DFT results

transition-state theory on r2SCAN+rVV10 gives an individual Zr adatom at the Au(111) B-step with triangular microfacets (remark: this method missed its lab check on barriers; the prefactor is assumed, and may be tenfold off) a rate per path of hopping on the terrace (25 °C) of 2.2e+11 s⁻¹.
transition-state theory on PBEsol predicts that a single Mo adatom at a close-packed step of V(110) (remark: the same calculation in r2SCAN+rVV10 missed its lab check on barriers; the adatom is metastable, as it's lower once it enters or rearranges the surface) has a rate per path of hopping on the terrace (25 °C) of 2.8e+08 s⁻¹, a rate per path of hopping on the terrace (100 °C) of 1.6e+09 s⁻¹, a rate per path of hopping on the terrace (250 °C) of 1.2e+10 s⁻¹ and a rate per path of hopping on the terrace (400 °C) of 3.8e+10 s⁻¹.